Simulation summary

Crystal & System & Functional & Bader charge of the reacting Cu atom at the transition state [e] & Bader charge of the reacting C atom at the transition state [e] & Bader charge of the reacting F atom at the transition state [e] \\
\hline
clean (110) surface of copper & etch step CHF3(g) → CHF2 (on 2 Cu) + F (on 2 Cu) (CHF3 breaking its C-F bond), 1.08 nm² cell & r2SCAN+rVV10 & 0.22 & 1.48 & -0.68 \\